At the transition-state theory on rev-vdW-DF2//r²SCAN+rVV10 level, the reaction H2O → OH* + H* (dissociative adsorption) on Ru(0001) with an ordered (2×2) adlayer of hcp-site O at θ = 1/4 (surface supercell of 1.01 nm²) (remark: r2SCAN+rVV10 missed its lab check on barriers) shows a lg(r/s⁻¹) per free surface site, gas → TS, 1 Torr, 100 °C of 4.3, a lg(r/s⁻¹) per free surface site, gas → TS, 1 Torr, 200 °C of 3.9, a lg(r/s⁻¹) per free surface site, gas → TS, 1 Torr, 300 °C of 3.7, a lg(r/s⁻¹) per free surface site, gas → TS, 1 Torr, 400 °C of 3.6, a log10[k(100 °C)/s⁻¹], starting from the adsorbed state of 4.4 and a log10[k(200 °C)/s⁻¹], starting from the adsorbed state of 6.1.
According to transition-state theory on r²SCAN+rVV10, the reaction SiH2Cl2(g) → SiHCl2* + H* (dissociative adsorption) at two neighbouring top atoms (bare Si and bare Si) on otherwise H-terminated Si(111) (surface supercell of 1.15 nm²) (remark: this method missed its lab check on barriers) has a lg(r/s⁻¹) per free surface site, gas → TS, 1 Torr, 400 °C of 2.9, a lg(r/s⁻¹) per free surface site, gas → TS, 1 Torr, 600 °C of 2.8, a lg(r/s⁻¹) per free surface site, gas → TS, 1 Torr, 800 °C of 2.7, a lg(r/s⁻¹) per free surface site, gas → TS, 1 Torr, 1000 °C of 2.7, a log10[k(400 °C)/s⁻¹], starting from the adsorbed state of 11.7 and a log10[k(600 °C)/s⁻¹], starting from the adsorbed state of 11.8.
According to transition-state theory on RPBE//r²SCAN+rVV10, the reaction SiH2Cl2(g) → SiH2Cl* + Cl* (dissociative adsorption) at the two atoms of one dimer (bare Si and bare Si) on hydrogen-covered Si(001)-(2×1) surface, apart from the reaction site, with one germanium atom in the nearest equivalent top-layer site that has no bond to the reaction site (surface supercell of 2.36 nm²) (remark: r2SCAN+rVV10 missed its lab check on barriers) has a lg(r/s⁻¹) per free surface site, gas → TS, 1 Torr, 400 °C of -0.8, a lg(r/s⁻¹) per free surface site, gas → TS, 1 Torr, 600 °C of -0.3, a lg(r/s⁻¹) per free surface site, gas → TS, 1 Torr, 800 °C of 0.1 and a lg(r/s⁻¹) per free surface site, gas → TS, 1 Torr, 1000 °C of 0.4.
According to transition-state theory on rev-vdW-DF2//r²SCAN+rVV10, the reaction O-H* + SiH3(NMe2) → O-SiH3* + HNMe2 (first ligand exchange) on α-cristobalite SiO<sub>2</sub>(101) surface with 4.9 single silanol groups/nm² (simulation cell of area 1.63 nm²) (remark: r2SCAN+rVV10 missed its lab check on barriers) has a log_10 r for barrier crossing from the gas phase (r in s⁻¹ per unoccupied site, p = 1 Torr, T = 100 °C) of 4.3, a log_10 r for barrier crossing from the gas phase (r in s⁻¹ per unoccupied site, p = 1 Torr, T = 200 °C) of 3.3, a log_10 r for barrier crossing from the gas phase (r in s⁻¹ per unoccupied site, p = 1 Torr, T = 300 °C) of 2.8, a log_10 r for barrier crossing from the gas phase (r in s⁻¹ per unoccupied site, p = 1 Torr, T = 400 °C) of 2.4, a base-10 log of the elementary-step rate constant, in s⁻¹, from the adsorbed initial state at 100 °C of 6.7 and a base-10 log of the elementary-step rate constant, in s⁻¹, from the adsorbed initial state at 200 °C of 7.7.
At the transition-state theory on RPBE//r²SCAN+rVV10 level, the reaction Ge-H* + SiCl4 → Ge-SiCl3* + HCl (ligand exchange on a hydrogen-ended surface) on Ge(100)-(2×1), with one H on each dimer atom (1.28 nm² cell) (remark: not checked against measurements) shows a lg(r/s⁻¹) per free surface site, gas → TS, 1 Torr, 100 °C of -30.1, a lg(r/s⁻¹) per free surface site, gas → TS, 1 Torr, 200 °C of -23.2, a lg(r/s⁻¹) per free surface site, gas → TS, 1 Torr, 300 °C of -18.7 and a lg(r/s⁻¹) per free surface site, gas → TS, 1 Torr, 400 °C of -15.5.
According to transition-state theory on rev-vdW-DF2//r²SCAN+rVV10, the etch step (*N)2(*NH)SiCl + HF(g) → (*N)2SiClF···*NH2 (HF adding across the Si-N back bond (to *NH)) on NH<sub>2</sub>/NH-terminated β-Si<sub>3</sub>N<sub>4</sub>(0001) (6.0 NH<sub>2</sub>/nm², 6.0 NH/nm²) (in-plane cell area of 1.50 nm²) (remark: r2SCAN+rVV10 missed its lab check on barriers) has a common logarithm of the rate in s⁻¹ per empty site for crossing the barrier from the gas at 1 Torr and 250 °C of -5.5, a common logarithm of the rate in s⁻¹ per empty site for crossing the barrier from the gas at 1 Torr and 600 °C of -2.3, a log base 10 of the per-second reaction rate constant of the adsorbed species at 25 °C of -12.9, a log base 10 of the per-second reaction rate constant of the adsorbed species at 250 °C of -2.1 and a log base 10 of the per-second reaction rate constant of the adsorbed species at 600 °C of 3.7.
At the transition-state theory on ωB97M-V//r²SCAN+rVV10 level, the reaction (O)2AlMe* + H2O → (O)2Al(OH)* + CH4 (co-reactant's ligand exchange; following O-H* + AlMe3 → O-AlMe2* + CH4 and then O-H* + O-AlMe2* → (O)2AlMe* + CH4; the grafted Al is bonded to one Al, two O and one OH of the surface) on hydroxylated α-Al2O3(0001), with 15.3 bridging OH per nm² (1.37 nm² cell) (remark: r2SCAN+rVV10 missed its lab check on barriers; a higher saddle may lie on the way) shows a lg(r/s⁻¹) per free surface site, gas → TS, 1 Torr, 100 °C of -6.9, a lg(r/s⁻¹) per free surface site, gas → TS, 1 Torr, 200 °C of -5.1, a lg(r/s⁻¹) per free surface site, gas → TS, 1 Torr, 300 °C of -3.9, a lg(r/s⁻¹) per free surface site, gas → TS, 1 Torr, 400 °C of -3.0, a log10[k(100 °C)/s⁻¹], starting from the adsorbed state of -4.3 and a log10[k(200 °C)/s⁻¹], starting from the adsorbed state of -0.9.
At the transition-state theory on HSE06-D3(BJ)//r²SCAN+rVV10 level, the etch step *Al + *NH2 + HF(g) → *Al-F + NH3(g) (HF turning NH2 into NH3) on AlN(0001) with 3 NH<sub>2</sub> + 1 NH<sub>3</sub> per four top-layer Al atoms, one on each (in-plane cell area of 1.00 nm²) (remark: not checked against measurements; a higher saddle may lie on the way; the polar slab has an unscreened field; the saddle covers only a later part of the step) shows a common logarithm of the rate in s⁻¹ per empty site for crossing the barrier from the gas at 1 Torr and 25 °C of -13.5, a common logarithm of the rate in s⁻¹ per empty site for crossing the barrier from the gas at 1 Torr and 250 °C of -7.0, a common logarithm of the rate in s⁻¹ per empty site for crossing the barrier from the gas at 1 Torr and 600 °C of -3.6, a log₁₀ k at 25 °C (barrier crossing from the start of the path, k in s⁻¹) of -15.6, a log₁₀ k at 250 °C (barrier crossing from the start of the path, k in s⁻¹) of -3.5 and a log₁₀ k at 600 °C (barrier crossing from the start of the path, k in s⁻¹) of 2.9.
According to transition-state theory on HSE06-D3(BJ)//r²SCAN+rVV10, the reaction GaCl3(g) + H* → GaCl2* + HCl(g) (exchange with a surface group; the molecule's Cl atom bonds to the surface group's H atom, and the rest of the molecule stays on the surface) at a surface Ga atom on H-passivated GaN(0001) (3/4 ML H, 1.05 nm² supercell) (remark: not checked against measurements; a lower path may exist) has a lg(r/s⁻¹) per free surface site, gas → TS, 1 Torr, 700 °C of 2.5, a lg(r/s⁻¹) per free surface site, gas → TS, 1 Torr, 900 °C of 2.5, a lg(r/s⁻¹) per free surface site, gas → TS, 1 Torr, 1100 °C of 2.4, a log10[k(700 °C)/s⁻¹], starting from the adsorbed state of 5.0, a log10[k(900 °C)/s⁻¹], starting from the adsorbed state of 6.5 and a log10[k(1100 °C)/s⁻¹], starting from the adsorbed state of 7.5.
At the transition-state theory on ωB97M-V//r²SCAN+rVV10 level, the reaction SiH3CH3(g) → SiH2CH3* + H* (dissociative adsorption; SiH2CH3 goes to the C atom and H to the Si atom) at an atom of a step's edge and a top atom bonded to it (bare C and bare Si) on bilayer-stepped 4H-SiC(0001), otherwise H-saturated (surface supercell of 2.62 nm²) (remark: r2SCAN+rVV10 missed its lab check on barriers) shows a lg(r/s⁻¹) per free surface site, gas → TS, 1 Torr, 1100 °C of 2.7, a lg(r/s⁻¹) per free surface site, gas → TS, 1 Torr, 1350 °C of 2.6, a lg(r/s⁻¹) per free surface site, gas → TS, 1 Torr, 1600 °C of 2.6, a log10[k(1100 °C)/s⁻¹], starting from the adsorbed state of 10.8, a log10[k(1350 °C)/s⁻¹], starting from the adsorbed state of 10.9 and a log10[k(1600 °C)/s⁻¹], starting from the adsorbed state of 11.0.